## ZrTa2Nb2N5 (I4/mmm)
PET-OMAD-S (machine-learned potential) results
volume per atom: 10.7 Å^3/atom

## NiAuGe2 (Pmn21)
RPBE results
remark: doubtful: it includes the strain energy of another functional's geometry
formation energy: 0.00 eV atom⁻¹